Computed values

* bare TiN(100) surface, N atom (bonded to 3 H, and to Ti of the surface) of intact adsorbed NH3, θ = 0.86 nm⁻²: r²SCAN ΔSCF on r²SCAN+rVV10 geometries (remark: its lab check passed, but had no case like this) N 1s core-level binding energy relative to E_F (calibrated against one experimental peak) 400.80 eV, E_B(N 1s) − E_B(substrate N 1s) 3.59 eV, initial-state contribution to the substrate-referenced nitrogen 1s binding-energy shift 1.84 eV, N 1s final-state shift vs. the substrate line 1.75 eV
* amorphous In-Ga mixed oxide with a molar In-to-Ga ratio of 1:1, O atom (neighbours Ga at 1.87 Å (which has 4 O), Ga at 1.94 Å (5 O), In at 2.23 Å (7 O), In at 2.29 Å (6 O)), sample 4, generated by quenching, no defect introduced, smeared by 1 eV, energy axis anchored to the peak position measured for ZnO: LAK with a full core hole on r²SCAN geometries (remark: such values missed their lab check; a learned potential made the glass) oxygen K-edge photoabsorption onset (defined by σ reaching 0.25 Mb) 532.84 eV, O K-edge XAS centroid (528–548 eV) 538.54 eV, X-ray absorption peak energy E_p (O K edge, 1st of 3 peaks) 534.4 eV, absorption peak position E_peak at the O K edge (peak 2 of 3) 538.1 eV, energy of the 3rd of 3 absorption maxima at the oxygen K edge 542.9 eV
* a-Al2O3 (7.2 F/nm²), surface Al atom (bonded to 2 F and 3 O, and to Cl of the adsorbate; 3.3 Å below the adsorbate-free surface's top heavy atom) beside intact adsorbed TiCl4, θ = 0.90 nm⁻²: r²SCAN+rVV10 (remark: one small patch, and a learned potential made the glass; the surface is metastable, as it has a lower form; partly dissociated, with a bond stretched by over 18%; a bond of the surface opens) Al-F bond length (min) 1.77 Å, largest bonded Al–F distance 1.96 Å, Al-O bond length (min) 1.78 Å, largest bonded Al–O distance 1.90 Å, length of the Al-Cl bond to the adsorbed species 2.51 Å
* OH-covered m-HfO2(001) with 7.6 nm⁻² bridge-bonded OH, etch step *Hf + *OH + HF(g) + H2O(g) → *Hf-F + H2O(g) + H2O(g) (HF turning OH into H2O, with H2O as the proton's relay), surface area of 1.06 nm² per cell: r²SCAN+rVV10 Hf-F separation at the saddle point (bond formed in the reaction) 2.21 Å, O-H distance at the transition state (a bond that the reaction forms, shorter of two) 1.17 Å, O-H distance at the transition state (a bond that the reaction forms, longer of two) 1.46 Å, F-H separation at the saddle point (bond broken in the reaction) 1.19 Å, O-H separation at the saddle point (bond broken in the reaction) 1.06 Å, O–Hf distance at the saddle point, shorter of two bonds broken by the reaction 2.25 Å